Simulation summary

* an isolated pair of neutral Ca and Ta atoms, lowest electronic state found: scalar-relativistic r2SCAN highest occupied orbital energy (0.3 Å apart) -5.81 eV, highest occupied orbital energy (0.35 Å apart) -5.60 eV, highest occupied orbital energy (0.4 Å apart) -5.21 eV, highest occupied orbital energy (0.45 Å apart) -5.17 eV, highest occupied orbital energy (0.5 Å apart) -5.23 eV, highest occupied orbital energy (0.6 Å apart) -5.46 eV
* pair of neutral Te and Os atoms in vacuum, lowest-energy electronic state found: scalar-relativistic r2SCAN highest occupied orbital energy (1.5 Å apart) -4.93 eV, highest occupied orbital energy (1.6 Å apart) -4.46 eV, highest occupied orbital energy (1.8 Å apart) -4.45 eV, highest occupied orbital energy (2 Å apart) -4.74 eV, highest occupied orbital energy (2.2 Å apart) -5.11 eV